Compound	Space group	Case	Method	Remark	⟨ε⊥⟩ [%]
Ba₂Mn₂Sb₂O	P6₃/mmc	-0.5% [0001] uniaxial strain	GGA-PBE	-	0.103
LaY₂LuO₆	P3m1	+3% [0001] uniaxial strain	GGA-PBE	-	-0.725
K₂LiOs₂O₆	R-3	-0.8% [0001] uniaxial strain	GGA-PBE	-	0.105
In3AlGa2N6	P31m	-1.5% uniaxial strain along [0001]	GGA-PBEsol	-	0.411
D022 tantalum trialuminide	-	+2% [110] uniaxial strain	GGA-PBEsol	-	-0.273
Ti₅Ge₃	P6₃/mcm	-2% [1-100] uniaxial strain	GGA-PBEsol	-	0.559
InGaPAs	P3m1	-1% [0001] uniaxial strain	GGA-PBE	-	0.194
Ge3Si	P-6m2	+2% uniaxial strain along [0001]	GGA-PBEsol	-	-0.283
Sr₃Ti₂SnO₉	P4/mmm	-1.6% [001] uniaxial strain	GGA-PBEsol	-	0.379
Tc₂Al	I4/mmm	-1.5% [001] uniaxial strain	GGA-PBEsol	-	0.551
SrBiFeMnO₆	R3	-3% [0001] uniaxial strain	GGA-PBE	-	0.678
LuCoGa₅	P4/mmm	-3% [001] uniaxial strain	GGA-PBE	-	0.891
MnFeCo	I4mm	-2% [110] uniaxial strain	GGA-PBEsol	doubtful	0.770
GeBi₃SbTe₇	P3m1	+1.2% [11-20] uniaxial strain	rev-vdW-DF2	-	-0.388
NbO2	I41/amd	-0.5% uniaxial strain along [110]	r2SCAN meta-GGA	-	0.179
wurtzite GaP	P63mc	-1.2% uniaxial strain along [11-20]	GGA-PBE	-	0.245
wurtzite zinc sulphide	P6₃mc	-0.5% [0001] uniaxial strain	GGA-PBE	-	0.120
ordered Cd₀.₂₅Zn₀.₇₅S	P3m1	-2.4% [1-100] uniaxial strain	GGA-PBEsol	-	0.753
Mn₃Ir₂Al₃	P-6m2	+2% [0001] uniaxial strain	GGA-PBE	-	-0.195
KRu₄O₈	I4/m	-0.5% [001] uniaxial strain	GGA-PBE	-	0.193
TiSn₃S₄Se₄	P3m1	-2% [0001] uniaxial strain	PBE+D3(BJ)	-	0.213
SrCaTi₂O₆	I-42m	+0.5% [110] uniaxial strain	r2SCAN meta-GGA	-	-0.107
TaWMo₂N₄	P3m1	-0.5% [0001] uniaxial strain	GGA-PBEsol	-	0.120
ordered Sn₀.₂₅Si₀.₂₅Ge₀.₅	I-42d	-1% [001] uniaxial strain	GGA-PBE	-	0.288